Computed values

crystal & case & functional & remark & result \\
\hline
thermal ALD of TaSi2 on Si-terminated TaSi2(10-12) from TaF5, then SiH3Cl & doses: 10 Pa for 2 s then 100 Pa for 10 s, with 5 s purges & a mean-field microkinetic model on r2SCAN+rVV10//rev-vdW-DF2 (worse than guessing on published processes) & this model missed its lab check; some by-products' volatility is assumed; saturation is unsure, as dense layers rebuild the surface; no growth of TaSi2; that may be false, as this functional puts deposition too far uphill; not yet steady & net Si growth per cycle (100 °C) 0.00 atoms/nm²; net Ta growth per cycle (100 °C) 0.00 atoms/nm² \\
CH$_{2}$CCHC* → CHCCHC* + H* on the Al-terminated θ-CuAl$_{2}$(001) surface & - & rev-vdW-DF2 & the surface itself rearranges & C-H distance in the transition state (breaking bond) 1.83 Å; magnitude of the transition state's imaginary frequency (rigid slab) 604 cm-1; net Bader charge on the adsorbate in the transition state -3.83 e; zero-point correction to the forward barrier -0.19 eV \\
amorphous In-Zn oxide (In:Zn = 1:3) & O atom (bonded to 1 In and 3 Zn at 1.92 to 2.11 Å), defect-free, quenched sample 3 & HSE06 on r2SCAN geometries & such values missed their lab check; a learned potential made the glass & quadrupole coupling C_Q of ¹⁷O 2.43 MHz \\
the reaction cyclo[CH(SiCl3)CHCHCHCH]* → (Cp)* + SiCl3* on Ni/Si-terminated NiSi(111) & - & harmonic transition-state theory on r2SCAN+rVV10//rev-vdW-DF2 & the same calculation in rev-vdW-DF2 missed its lab check on barriers & log10 of the forward rate constant in s⁻¹ (200 °C) -2.2; log10 of the forward rate constant in s⁻¹ (300 °C) 0.6; log10 of the forward rate constant in s⁻¹ (400 °C) 2.6; log10 of the backward rate constant in s⁻¹ (300 °C, per site at unit coverages) -6.8; log10 of the reaction probability per collision from the gas (300 °C) -0.1 \\